Computed values

Formula  Space group  Case  Theory  Work function [eV]
monoclinic Au3GaSn  P2_1/m  (100) surface, 10.9 Å film  LDA  4.77
tetragonal YHf2Rh3  P4/mmm  (101) surface, 9.2 Å film  HSE06  3.46